crystal & case & theory & remark & result \\
\hline
amorphous HfO2 surface with an OH density of 6.7 nm⁻² & tetrakis(tert-butoxo)hafnium adsorbed on a full inhibitor layer of aniline (bound by aniline + OH* → C6H6N* + H2O; 4.2 per nm²), less one molecule per cell,, 1.19 nm² supercell & r²SCAN+rVV10 & crowded by its periodic images; one patch of a glass that a learned potential made & shortest distance from the molecule's H to an inhibitor's C 2.44 Å; height of the precursor Hf atom above the topmost heavy atom of the undisturbed layer 1.2 Å; net molecular charge in the adsorbed state (Bader partitioning) -0.01 e \\
bare Ru(0001) & tricarbonyl(trimethylenemethane)ruthenium adsorbed on a full inhibitor layer of 1,3-dimethylimidazol-2-ylidene (bound by IMe → C5H7N2* + ½ H2; 3.8 per nm²), 1.57 nm² cell & r²SCAN+rVV10 & - & shortest distance from the molecule's H to an inhibitor's C 2.60 Å; height of the precursor Ru atom above the topmost heavy atom of the undisturbed layer 3.3 Å; net molecular charge in the adsorbed state (Bader partitioning) -0.05 e \\
bare Cu(111) & methoxo(methyl)bis(methylcyclopentadienyl)hafnium adsorbed on a full inhibitor layer of aniline (bound by aniline → C6H6N* + ½ H2; 5.4 per nm²), less one molecule per cell,, 1.48 nm² cell & r²SCAN+rVV10 & - & shortest distance from the molecule's H to an inhibitor's C 2.57 Å; height of the precursor Hf atom above the topmost heavy atom of the undisturbed layer 4.1 Å; net molecular charge in the adsorbed state (Bader partitioning) 0.00 e \\
clean TiN (100) facet & bis(ethylcyclopentadienyl)ruthenium adsorbed on a full inhibitor layer of benzenethiol (bound by PhSH → C6H5S* + ½ H2; 2.8 per nm²), 1.78 nm² supercell & r²SCAN+rVV10 & - & shortest distance from the molecule's H to an inhibitor's C 2.63 Å; height of the precursor Ru atom above the topmost heavy atom of the undisturbed layer 1.6 Å; net molecular charge in the adsorbed state (Bader partitioning) -0.01 e \\
amorphous SiO2 surface with an OH density of 4.1 nm⁻² & (1-ethyl-1,4-cyclohexadiene)(ethylbenzene)ruthenium adsorbed on a full inhibitor layer of trimethoxy(propyl)silane (bound by Si(nPr)(OMe)3 + H* → SiC5H13O2* + CH4O; 2.8 per nm²), 1.45 nm² supercell & r²SCAN+rVV10 & crowded by its periodic images; one patch of a glass that a learned potential made; the slab has a lower form & shortest distance from the molecule's H to an inhibitor's C 2.58 Å; height of the precursor Ru atom above the topmost heavy atom of the undisturbed layer 2.5 Å; net molecular charge in the adsorbed state (Bader partitioning) 0.01 e \\